When the (041) face of Al2PdZr (Cmcm, #63) is calculated with DFT (r2SCAN), the surface energy γ is 1.80 J/m².